With ωB97X-D3(BJ), we obtain for gaseous FeF2(CO)3 (name: tricarbonyldifluoroiron) a Fe–F distance (center to ligand) of 1.827 Å, a shortest centre–ligand Fe–C bond distance of 2.171 Å, a maximum Fe–C distance (central atom to ligand) of 2.366 Å, a smallest ∠(C–Fe–C) of 97 degrees, a maximum C-Fe-C angle of 165 degrees and a smallest angle between Fe–C and Fe–F bonds at the same Fe atom of 88 degrees.
Calculations on gaseous FeF(CO)2 (name: dicarbonylfluoroiron) with ωB97X-D3(BJ) (remark: a ground state's spin is unsure) yield a R_Fe–F of 1.804 Å, a Fe–C distance (center to ligand) of 1.935 Å, a C-Fe-C bond angle of 108 degrees, a smallest angle between Fe–C and Fe–F bonds at the same Fe atom of 125 degrees and a largest C–Fe–F bond angle of 126 degrees.